First-principles data

Formula; Space group; System; Theory; Remark; Result
quartz (silicon dioxide); P3_221, No. 154; oxygen self-interstitial paired with interstitial hydrogen, charge state +1; r²SCAN; -; "Bader charge on a single O atom at 0.5 Å from the defect centre -0.61 e; Bader charge on a single O atom at 1.7 Å from the defect centre -0.99 e; Bader charge on a single O atom at 2.1 Å from the defect centre -1.60 e; Bader charge on a single O atom at 2.4 Å from the defect centre -1.60 e; Bader charge on a single O atom at 2.6 Å from the defect centre -1.61 e; average Bader charge of 2 Si atoms 2.7 Å from the defect center 3.22 e"
hydroxylated α-Al2O3(0001), with 15.3 bridging OH per nm²; -; "surface O atom (bonded to H and 2 Al, and to Al of the adsorbate; 0.1 Å above the adsorbate-free surface's top heavy atom; one of 2 alike) beside the adsorbed product of the step O-H* + AlCl3 → O-AlCl2* + HCl, coverage 0.73 per nm²"; r2SCAN on r2SCAN+rVV10 geometries; the product may have lower forms; "net Bader charge of the oxygen atom in the ground state -1.54 e; Bader atomic charge q(O) in the core-hole final state, hole charge counted -0.95 e; spread of initial-state O 1s binding-energy shifts over like sites (maximum minus minimum) 0.05 eV"
fluorinated monoclinic HfO2(-111), with 18.3 F per nm²; -; O atom (bonded to Ru, and to Hf of the surface) of intact adsorbed RuO4, coverage 0.76 per nm²; r2SCAN on r2SCAN+rVV10 geometries; "the surface is metastable, as it has a lower form; a bond of the surface opens; less sure, as electrons probably drifted into a level that the hole pulls down"; "Bader atomic charge q(O) in the core-hole final state, hole charge counted -0.50 e; Bader electrons gained by the adsorbate upon core-hole creation (overestimates the charge transfer) 0.17"